DFT results

r²SCAN predicts that SnAlSe2 [I4/mcm, No. 140] has an average DOS within approximately ±0.4 eV of the Fermi level of 0.288 states/eV per atom and a highest Γ-point phonon frequency of the simulation cell of 412.2 cm^-1.
r²SCAN predicts that Ca2KCsP2 [P4mm, No. 99] has an average electron effective mass of 0.32 m₀.